{"formula": "In4S5Se (100) surface", "sg": "C2", "case": "19.5 Å thick layer", "xc": "PBE", "average nearest-neighbor distance [Å]": 2.577, "slab thickness between the outermost nuclei [Å]": 17.69, "shortest interatomic distance [Å]": 2.502}
{"formula": "Sb2Se2Te", "sg": "R-3m", "case": "sheet, 3 layers", "xc": "HSE03", "ionization potential (IP) [eV]": 5.20}
{"formula": "SnGeSi", "sg": "C2", "xc": "MS2", "density of states within about 0.4 eV of the Fermi energy [states/eV per atom]": 0.084}
{"formula": "NiRhAs (100) surface", "sg": "P4/nmm", "case": "5.3 Å thick layer", "xc": "r2SCAN", "remark": "doubtful: it includes the strain energy of another functional's geometry", "surface energy γ [J/m²]": 1.64}
{"formula": "CeFeSi", "sg": "P4/nmm", "case": "(100) surface, 4.0 Å film", "xc": "PBE", "net magnetic moment μ [μB per atom]": 0.00}
{"formula": "W3NbS4Se4", "sg": "P3m1", "case": "neutral point defect V_W (site 2 of 3), periodic cell with 36 atoms", "xc": "LDA", "density of states within about 0.4 eV of the Fermi energy [states/eV per atom]": 0.382}
{"formula": "PdBi (10-10) surface", "sg": "P63/mmc", "case": "11.1 Å thick layer", "xc": "PBE", "work function Φ [eV]": 4.09}
{"formula": "Ni", "case": "point defect Mn_Ni, 1 out of 27", "xc": "PBE", "a-axis length [Å]": 3.526, "average nearest-neighbor distance at the 12-coordinate dopant site [Å]": 2.495, "change in cell volume per atom [%]": 0.660}